Calculated properties

With transition-state theory on HSE06-D3(BJ)//r²SCAN+rVV10, we obtain for the etch step (*Si)2(*SiF)SiF + H2O(g) → (*Si)2SiF(OH) + *SiHF (H2O breaking the Si-Si dimer bond) on Si(100)-(2×1), with one F on each dimer atom (1.18 nm² cell) (remark: r2SCAN+rVV10 missed its lab check on barriers) a log10 of the reaction rate per free site in s⁻¹ from the gas phase at 1 Torr and 25 °C of -9.5, a log10 of the reaction rate per free site in s⁻¹ from the gas phase at 1 Torr and 250 °C of -4.4, a log10 of the reaction rate per free site in s⁻¹ from the gas phase at 1 Torr and 600 °C of -1.6, a log₁₀[k(25 °C)/s⁻¹] for reaction from the adsorbed complex of -6.0, a log₁₀[k(250 °C)/s⁻¹] for reaction from the adsorbed complex of 1.6 and a log₁₀[k(600 °C)/s⁻¹] for reaction from the adsorbed complex of 5.7. With GGA-PBEsol, we obtain for an individual H atom on the (111) surface of Al (remark: the same calculation in r2SCAN+rVV10 missed its lab check on barriers) a hopping diffusion barrier E_hop along the lowest-barrier direction of 0.160 eV. Calculations on the gas-phase silylation Rh(C2H4)2(acac) + SiH4 → Rh(C2H4)2(SiH3) + Hacac (Hacac: acetylacetone (enol), acac: acetylacetonate) with transition-state theory with Eckart tunneling on ωB97M-V//ωB97X-D3(BJ) (remark: not checked against measurements) yield a log₁₀ of the rate coefficient in cm³ molecule⁻¹ s⁻¹ at 100 °C in the high-pressure limit of -27.3, a log₁₀ of the rate coefficient in cm³ molecule⁻¹ s⁻¹ at 200 °C in the high-pressure limit of -24.0, a log₁₀ of the rate coefficient in cm³ molecule⁻¹ s⁻¹ at 300 °C in the high-pressure limit of -21.9 and a log₁₀ of the rate coefficient in cm³ molecule⁻¹ s⁻¹ at 400 °C in the high-pressure limit of -20.3. Calculations on interstitial fluorine in 4H-CSi with r²SCAN yield a Bader charge on F for defect charge state q = +1 of -0.81 e and a Bader charge on F for defect charge state q = -1 of -0.98 e. With HSE06, we obtain for CuPZr4 (P4/mcc, #124) (DFT-r2SCAN optimised crystal structure) a ρλ along the a axis at constant λ of 22.6 ×10⁻¹⁶ Ω m², a ρ₀λ product along c (constant mean free path approximation) of 13.3 ×10⁻¹⁶ Ω m² and a resistivity times electron mean free path (same λ for all states, from the directional mean of the conductivity) of 18.3 ×10⁻¹⁶ Ω m². With LAK on r²SCAN geometries, we obtain for an O atom (bonded to 2 In, 1 Ga and 1 Zn; 3.26 Å from the defect) at interstitial H (charge -1; as a hydroxyl; nearest metals Zn at 2.2 Å, Ga at 2.2 Å, Ga at 2.6 Å, Zn at 2.8 Å and In at 3.1 Å) in amorphous InGaZnO4 (remark: such values missed their lab check; a learned potential made the glass; metals trap two of the electrons, and in HSE06 such forms are almost never as stable as charge +1; includes a lasting rearrangement of the glass) a C_Q(¹⁷O) of -3.08 MHz. Calculations on gas-phase negative ion formation via e⁻ + IrOI → IrO⁻ + I with r²SCAN-D4//ωB97X-D3(BJ) (remark: not checked against measurements; a ground state's spin is unsure) yield a thermochemical onset at 0 K of 0.88 eV. With r²SCAN+rVV10, we obtain for a slab model of the cubic HfO2 (100) surface (Fm-3m, free-standing, 4 cation layers) (pristine surface) (remark: not checked against measurements; the film left that phase as it relaxed, and what it became depends on the search) a surface excess energy per unit area relative to the parent crystal, averaged over both sides of 1.486 J m-2, a total energy relative to the bulk m-phase (P21/c) of 792.0 meV per cation and a magnitude of the vacuum-level offset between the two faces of 0.00 eV. With ωB97M-V/SMD//B3LYP-D4, we obtain for aq. HO2⁻ oxidation of Si(SiH3)2(OH)-GeH3 (Si-Ge bond, cluster model for SiGe) (multistep oxidation in 1 M etchant with 3 extra explicit solvent waters) (remark: this method missed its lab check; in ωB97M-V/SMD it lies below a neighboring minimum, so is no barrier from that side) a relative Gibbs energy of TS1 (Si-O formation, 25 °C, separated reactants taken as zero) of 18.5 kJ/mol. Calculations on the aqueous equilibrium [AuBr2(H2O)2]⁺ + Br⁻ ⇌ [AuBr3(H2O)] + H2O with ωB97M-V/SMD//B3LYP-D4 with no outer waters (remark: this method missed its lab check; the method's mean absolute error on like measurements is 8.1 log units) yield a lg K for complex formation at 25 °C of 19.3 and a standard reaction free energy ΔG° at 25 °C of -110.1 kJ/mol. With r²SCAN, we obtain for substitutional molybdenum on the lanthanum site in A-La2O3 a Bader charge on Mo for defect charge state q = +3 of 2.79 e, a Bader charge on Mo for defect charge state q = +2 of 2.49 e, a Bader charge on Mo for defect charge state q = +1 of 2.16 e, a Bader charge on Mo for defect charge state q = -1 of 1.32 e, a Bader charge on Mo for defect charge state q = -2 of 0.93 e and a Bader charge on Mo for defect charge state q = -3 of 0.65 e. With r²SCAN with semicore states, we obtain for a Ga atom (bonded to 4 O at 1.84 to 1.86 Å) in non-crystalline In–Ga–Zn oxide with [In]:[Ga]:[Zn] = 2:2:1 (melt-quench model no. 5, without defects) (remark: such values missed their lab check; a learned potential made the glass) a ⁷¹Ga quadrupolar coupling constant C_Q of -8.1 MHz. Calculations on the gas-phase dissociative ionization e⁻ + Zr(NH2)3(NMe2) → Zr(NH2)3 + NMe2⁺ + 2 e⁻ with PBE0-D3(BJ)//ωB97X-D3(BJ) (remark: not checked against measurements; a ground state's spin is unsure; the ion is taken intact, though it has a lower isomer) yield a thermochemical onset at 0 K of 12.26 eV. With r²SCAN+rVV10//rev-vdW-DF2, we obtain for the dissociation of adsorbed CH3NCH2 into adsorbed CH3NCH and H on the Al/Rh-terminated RhAl(110) surface (remark: not checked against measurements) a ΔE of reaction with adsorbates at infinite separation of -0.47 eV. Calculations on Ru_5 cluster adsorbed on a freestanding MoS2 monolayer with a top-side S vacancy concentration of 1/16 (most favorable adsorption geometry found, cluster unreacted with the surface) with r²SCAN+rVV10 (remark: this method missed its lab check; each separated part has a vacancy of its own; rests on an intact structure that is metastable against reacting with the surface) yield an energy required to detach a single atom from the cluster onto the bare surface as an isolated adatom of -0.15 eV. With HISS, we obtain for a vacancy of Si next to interstitial F in zinc-blende SiGe (F-43m) (an ordered alloy, net spin 0 μB at charge +1 and 1 μB at charge 0) (remark: the same atoms are lower as another defect; this method missed its lab check) a (1+/0) level relative to the valence band maximum of 0.36 eV and a (1+/0) level's depth below the conduction band minimum of 0.99 eV.